Calculations on AuRbCl₄ [C2/c] with PBEsol (remark: doubtful) yield a hole mass (harmonic mean over directions) of 3.030 m_e.
Calculations on Ba2AlNbO6 [Fm-3m] (+2% biaxial strain in the (111) plane, other dimensions held) with LAK (remark: doubtful: the result may have an error that comes from the set-up or the analysis) yield a hole mass (harmonic mean over directions) of 1.359 m_e.
With LAK, we obtain for Rb2TiWN4 [I-4] (-1% biaxial strain in the (001) plane) a hole mass (harmonic mean over directions) of 0.717 m_e.
Calculations on C₅H₅I₃GaN [P2₁/c] with rVV10 yield a hole mass (harmonic mean over directions) of 2.736 m_e.
Calculations on Li3La3Pd2PtSi3 [Imm2] (on the lattice of Li3Sc3Pd2PtSi3) with PBEsol (remark: doubtful: the gap is so narrow that the bands may be inverted) yield a hole mass (harmonic mean over directions) of 0.439 m_e.
With PBEsol, we obtain for YLaSi₂O₇ [C2/m] (ordered C2 structure with 67% unlike-atom pairs) (remark: doubtful) a hole mass (harmonic mean over directions) of 2.530 m_e.
Calculations on C₁₂H₆N₂O₂S [P2₁/c] (at 4 GPa) with r2SCAN+D3(BJ) yield a hole mass (harmonic mean over directions) of 1.837 m_e.
With r2SCAN+rVV10, we obtain for CoCs₂SeSF [Cm] (+1% strain applied along the [11-20] axis) (remark: doubtful) a hole mass (harmonic mean over directions) of 3.195 m_e.
With OFR2, we obtain for C₈H₁₀ [P2₁/c] (at 1 GPa) (remark: doubtful) a hole mass (harmonic mean over directions) of 5.190 m_e.
With PBEsol, we obtain for VInO₄ [I4₁/a] (remark: doubtful) a hole mass (harmonic mean over directions) of 1.860 m_e.
With r2SCAN, we obtain for In₄HgP₄Se [R3m] a hole mass (harmonic mean over directions) of 0.159 m_e.
Calculations on SnZrLaKO₆ [P-42₁m] with r2SCAN yield a hole mass (harmonic mean over directions) of 1.397 m_e and an energy relative to the I-4 order of 4.979 meV/atom.
Calculations on AlScYLaO₆ [R3] (-1% strain applied along the [11-20] axis) with r2SCAN+rVV10 (remark: doubtful) yield a hole mass (harmonic mean over directions) of 1.825 m_e.
With GFN1-xTB (tight binding), we obtain for Mo₂WSe₆ [P-6m2] ((0001) in-plane biaxial strain of -1.5%) (remark: doubtful: it relaxed to a cell whose proportions differ from the given one's by over 8%) a hole mass (harmonic mean over directions) of 1.060 m_e, an energy relative to the unstrained cell of 4.739 meV/atom and a mean in-plane stress, positive in tension of -2.586 GPa.
Calculations on CdAuKSe₂ [P2/c] with r2SCAN yield a hole mass (harmonic mean over directions) of 0.808 m_e, a shear modulus (Hill average) of 8.09 GPa, a Young's modulus (Hill average) of 21.62 GPa, a Poisson's ratio (Hill average) of 0.337 and a longitudinal speed of sound in a polycrystal of 2.374 km/s.
Calculations on Ca₂SiSe₄ [P2₁/m] with revTPSS yield a hole mass (harmonic mean over directions) of 0.543 m_e.
Calculations on TlYSeTe [P-6m2] with PBEsol yield a hole mass (harmonic mean over directions) of 0.220 m_e, a shear modulus (Hill average) of 22.17 GPa, a Young's modulus (Hill average) of 56.15 GPa, an elastic constant C11 of 64.71 GPa and an elastic constant C12 of 24.41 GPa.
With LAK, we obtain for Sn₃O₄ [P2₁/c] a hole mass (harmonic mean over directions) of 2.211 m_e.
With mBJ, we obtain for Ca2MgSO6 [Fm-3m] (remark: doubtful) a hole mass (harmonic mean over directions) of 1.305 m_e.
Calculations on C₆H₉N₅Pd [P-1] with TASK (remark: doubtful) yield a hole mass (harmonic mean over directions) of 4.095 m_e.
Calculations on Pb₇Se₃Te₄ [R-3m] (+1.6% strain applied along the [0001] axis) with PBEsol yield a hole mass (harmonic mean over directions) of 0.104 m_e, an energy relative to the unstrained cell of 1.051 meV/atom and a uniaxial stress, positive in tension of 0.695 GPa.
Calculations on Sr₂CaPBi [P4/mmm] with r2SCAN yield a hole mass (harmonic mean over directions) of 0.130 m_e.
Calculations on HfGeN₂O [Cc] ((001) biaxial strain, ε_∥ = -1.5%, ε_⊥ = 0) with mBJ yield a hole mass (harmonic mean over directions) of 3.304 m_e.
Calculations on GaScO₃ [P6₃/mmc] with PBEsol yield a hole mass (harmonic mean over directions) of 0.617 m_e.